Computed values

interstitial H in amorphous InGaZnO4 of low density (5.53 g/cm³), 168-atom sample no. 6 by r2SCAN + transition-state theory (remark: a learned potential made the glass; not checked against measurements) → D_H/D_D at 100 °C 6.1, D_H/D_D at 200 °C 3.3, D_H/D_D at 300 °C 2.4, D_H/D_D at 400 °C 2.0